## clean Si(001)-2×1, strained by +1.5% in its plane, reaction PH3(g) → PH2* + H* (dissociative adsorption) at the two atoms of one dimer (bare Si and bare Si), 2.44 nm² cell
r2SCAN+rVV10 results
remark: this method missed its lab check on barriers
energy barrier measured from the adsorbed state: 0.68 eV
ΔE‡ measured from the infinitely separated reactants: -0.62 eV
reverse reaction barrier: 1.80 eV

## α-cristobalite SiO2(101) slab terminated by 4.9 single Si–OH groups per nm² of surface, etch step (*O)SiF3 + COF2(g) → *OCOF + SiF4(g) (COF2 breaking the last Si-O back bond; once the site has reacted with 2 HF), 1.63 nm² supercell
HSE06-D3(BJ)//r2SCAN+rVV10 results
remark: r2SCAN+rVV10 missed its lab check on barriers
activation energy Ea with respect to the adsorbed reactant state: 2.63 eV
transition-state energy minus the sum of the isolated reactant energies: 2.31 eV
reverse barrier height measured from the adsorbed product state: 2.73 eV
largest forward energy span between any two states of the reaction profile, including desorption: 2.63 eV